Calculated properties

- Ti3PtC2 in P63/mmc: DFT-r2SCAN shortest Ti–C distance 2.09 Å, shortest Ti–Pt distance 2.75 Å
- zinc rhodium oxide spinel: DFT-r2SCAN shortest Zn–O distance 1.99 Å, shortest Rh–O distance 2.05 Å
- monoclinic Hf3Cu2Tl2Se8 in C2/m: r²SCAN+rVV10 shortest Cu–Se distance 2.41 Å, shortest Hf–Se distance 2.66 Å, shortest Tl–Se distance 3.27 Å
- LuAg(CO3)2 in C2/c: DFT-r2SCAN shortest C–O distance 1.25 Å, shortest Lu–O distance 2.19 Å, shortest Ag–O distance 2.23 Å
- TiRuAs in Pnma: DFT-r2SCAN shortest Ru–As distance 2.42 Å, shortest Ti–As distance 2.69 Å
- orthorhombic Au4CuTi in Pmmm: DFT-r2SCAN shortest Cu–Au distance 2.74 Å, shortest Ti–Au distance 2.78 Å
- rhombohedral PtNi2Sr in R-3m: DFT-r2SCAN shortest Ni–Pt distance 2.45 Å, shortest Sr–Ni distance 2.80 Å
- Sr2Au5Al5 in Amm2: DFT-r2SCAN shortest Au–Al distance 2.53 Å, shortest Sr–Au distance 3.28 Å